1. Sn6InCu3Au2 (Cm), Vac_Sn^0 center (next to 4 Au and 2 Cu), 36-atom cell, from the pure elements: BEEF-vdW (remark: doubtful: it includes the strain energy of another functional's geometry) defect formation energy 0.7 eV
2. GaInN2 (Pc), H_i^0 center, 32-atom cell, from the pure elements: DFT (LDA) (remark: doubtful: it includes the strain energy of another functional's geometry) defect formation energy 1.1 eV
3. Ni2Pt2Co (I4mm), Pt_Co^0 center, 25-atom cell, from the pure elements: DFT (r2SCAN) defect formation energy -0.2 eV
4. Ta5W (Cmmm), neutral Ta-on-W antisite, 24-atom cell, Ta-rich: DFT (PBEsol) defect formation energy 0.1 eV